| crystal | space group | method | volume [Å³/atom] |
|---|---|---|---|
| Cs2GeCl3F | Pnma | r²SCAN | 32.9 |